At the DFT (PBE) level, MgMnSn$_{2}$H$_{6}$ (Amm2, orthorhombic) shows a volume of 12 Å³ per atom.